First-principles data

LaIn<sub>2</sub>I<sub>5</sub> (Amm2, #38) by a calculation of effective masses (r2SCAN on HSE06+D3's structure, without spin-orbit coupling) => electron effective mass in the lightest direction 2.14 mₑ, electron density-of-states effective mass 3.52 mₑ, vertical energy gap from the conduction band edge to the next band up 0.24 eV, smallest splitting between the lowest and next conduction bands near the conduction band minimum 0.07 eV, energy separation between the CBM and the opposite-spin conduction band edge 0.00 eV, average hole effective mass 0.47 mₑ
KAsS<sub>2</sub> (Cc, #9) by rev-vdW-DF2 => mean atomic volume 28.5 Å^3/atom
CaMgGe (P4/nmm, #129) by r²SCAN => mean atomic volume 23.6 Å^3/atom
HgBr (C2/m) by optB86b-vdW => formation energy from the elements -0.33 eV atom⁻¹; vs experiment: HgBr (I4/mmm): formation enthalpy -24.7 kcal/mol, or -0.536 eV/atom (298 K)
In<sub>3</sub>Se<sub>2</sub>Cl<sub>5</sub> (R3, #146) by r2SCAN+rVV10 => formation energy from the elements -1.18 eV atom⁻¹
Li<sub>2</sub>MgIn<sub>3</sub> (Pmma, #51) by r2SCAN, for the best-conducting or the mean polarisation => lowest plasmon energy ħω_p (highest-conductivity or averaged polarization) 11.52 eV
LiBiS<sub>2</sub> (R-3m, #166), temperature: 300, bands: hse06, carriers: holes, doping: 19 by strained cells' stresses (r2SCAN) => longitudinal modulus used as AMSET input 82 GPa
K<sub>2</sub>Hf(BO<sub>3</sub>)<sub>2</sub> (P2<sub>1</sub>/m, #11) by r²SCAN => calculated band gap 4.90 eV
Ca<sub>2</sub>ThS<sub>3</sub> (P-3m1, #164) by r²SCAN => mean atomic volume 23.0 Å^3/atom
defect chalcopyrite HgAl2Se4 (I-4) by HSE06 => magnetic moment 0.00 μB per atom
RbReO<sub>3</sub> (Pm-3m, #221) by r²SCAN => minimum over directions of the r2SCAN phonon-limited resistivity ρ at 300 K 7.44 uOhm cm, r2SCAN electrical resistivity anisotropy ratio (max/min) 1, phonon-limited resistivity at 77 K from the Ziman formula (r2SCAN) 0.49 uOhm cm, temperature coefficient of the phonon-limited resistivity at 300 K in r2SCAN 0.51 % per K, electron transport lifetime τ<sub>tr</sub> at 300 K (Drude model, r2SCAN) 19.1 fs, unscreened plasma frequency ω<sub>p</sub> from the r²SCAN functional 5.87 eV
CsKO (P2<sub>1</sub>/c, #14) by r²SCAN => mass per unit volume 3.74 g/cm^3, energy relative to the most stable decomposition products 50 meV per atom, E<sub>coh</sub> per atom 2.55 eV atom⁻¹
BaAuAs (Cmcm, #63) by HSE06 => calculated E<sub>g</sub> (direct) 0.28 eV, calculated fundamental gap including spin–orbit effects 0.25 eV
WI<sub>2</sub>F<sub>6</sub> (C2/m, #12) by r²SCAN => negative of the ratio of the real to the imaginary part of the permittivity at 633 nm 0.00, optical reflectivity at a wavelength of 633 nm 22 %, ΔR between polarizations at 633 nm 44 points
tantalum nitride (P6<sub>3</sub>/mmc, #194) by r²SCAN => mass per unit volume 15.21 g/cm^3, E<sub>coh</sub> per atom 7.43 eV atom⁻¹, density of states at the Fermi level 0.377 per eV per atom; vs experiment: TaN (hexagonal, P-62m): cohesive energy 7.8 eV per atom (atomization enthalpy at 298 K, thermochemical cycle); TaN (phase not stated): density 13.8 g/cm³
Ba<sub>3</sub>Pd<sub>2</sub>Bi<sub>2</sub>S (P6<sub>3</sub>/mmc, #194) by PBEsol => mass per unit volume 7.19 g/cm^3, density of states at the Fermi level 0.58 per eV per atom
SrHSeBr (C2/m, #12) by optB86b-vdW => mean atomic volume 29.1 Å^3/atom
MgIr<sub>3</sub>B (Pm-3m, #221) by r²SCAN => formation energy from the elements -0.30 eV atom⁻¹
Ba3BiBr3 (Pm-3m) by r2SCAN+rVV10 => largest principal effective mass of holes 0.37 mₑ, splitting between the top two valence bands at the VBM 0.00 eV, smallest splitting between the lowest and next conduction bands near the conduction band minimum 0.00 eV, closest approach in energy of the top valence band to the next lower band around the VBM 0.00 eV, largest effective mass of either carrier type along any direction 0.49 mₑ, larger of the electron and hole density-of-states effective masses 1.21 mₑ
LaCuSb<sub>2</sub> (P4/nmm, #129) by r²SCAN => unscreened plasma frequency ω<sub>p</sub> from the r²SCAN functional 4.76 eV, electrical resistivity of a square nanowire 8 nm wide at 300 K (r2SCAN) 51.2 uOhm cm, phonon-limited resistivity at 77 K from the Ziman formula (r2SCAN) 8.82 uOhm cm, temperature coefficient of the phonon-limited resistivity at 300 K in r2SCAN 0.34 % per K, electron transport lifetime τ<sub>tr</sub> at 300 K (Drude model, r2SCAN) 5.2 fs, ratio of the resistivity along the least conductive direction to that along the most conductive 11.72
TiNbB4 (Pmmm) by r²SCAN => mean atomic volume 8.9 Å^3/atom
NbS<sub>2</sub>Cl<sub>2</sub> (C2/m, #12) by r2SCAN+rVV10 with independent particles and r2SCAN+rVV10's gap, where absorption reaches 1 per μm => photon energy at α = 1 × 10⁴ cm⁻¹ 2.24 eV
SbO<sub>2</sub>(OH) (Cc, #9) by r²SCAN => mean atomic volume 10.2 Å^3/atom
K<sub>3</sub>SbTe<sub>3</sub> (P2<sub>1</sub>3, #198) by HSE06 => calculated band gap 2.40 eV